{"formula": "LiNbOsSn", "sg": "F-43m", "case": "(110) surface, 13.4 Å film", "xc": "DFT (PBEsol)", "work function [eV]": 4.17}
{"formula": "intermetallic Sc5Co4Pd(110) surface", "sg": "P4/mmm", "case": "film thickness 6.5 Å", "xc": "vdW-DF2", "work function [eV]": 3.48}
{"formula": "La3ZnAl3Si2", "sg": "P-62m", "case": "(10-10) surface, 6.2 Å film", "xc": "HSE06 hybrid DFT", "work function [eV]": 2.50}
{"formula": "barium tin copper selenide (BaSnCuSe3)", "case": "(001)-oriented film, roughly 9 angstroms thick, using the ordered phase's crystallographic axes", "xc": "HSE06 hybrid DFT", "work function [eV]": 4.92}
{"formula": "mu-phase Ta7Fe6(10-11) surface", "case": "film thickness 12.5 Å", "xc": "DFT (PBEsol)", "work function [eV]": 4.28}
{"formula": "intermetallic CaMgYZn", "case": "(110)-oriented film, ≈10 Å thick, Ca → Ba substitution at the outermost Ca sites", "xc": "vdW-DF3-opt1", "work function [eV]": 2.92}
{"formula": "intermetallic CaPtGa2", "case": "(010)-oriented film, ≈10 Å thick, Ca → Sr substitution at the outermost Ca sites", "xc": "r2SCAN meta-GGA", "work function [eV]": 2.25}
{"formula": "LaRhGe", "sg": "C2/m", "case": "(001) surface, 20.7 Å film", "xc": "DFT (PBEsol)", "work function [eV]": 2.54}